crystal & case & method & remark & forward activation barrier from the adsorbed reactant [eV] \\
\hline
reaction Mo(cyclo[C(CHCH3)CHCHCHCHCH])(PhEt)* → Mo(PhEt)* + cyclo[C(CHCH3)CHCHCHCHCH]* on Mo(111) & PhEt: ethylbenzene & rev-vdW-DF2 & this method missed its lab check; the barrier may be too low, as DFT didn't follow the whole path & 0.48 \\
the reaction SiH2OH* → SiHOH* + H* on Ru(0001) & - & r2SCAN+rVV10//rev-vdW-DF2 & the same calculation in rev-vdW-DF2 missed its lab check; a bond is so stretched that an adsorbate may be little more than its pieces & 0.01 \\
N(CH3)3 transfer from adsorbed AlH(N(CH3)3) to the Rh(111) surface (leaving adsorbed AlH) & - & r2SCAN+rVV10//rev-vdW-DF2 & the same calculation in rev-vdW-DF2 missed its lab check; the slab's lower magnetic state isn't used & 1.40 \\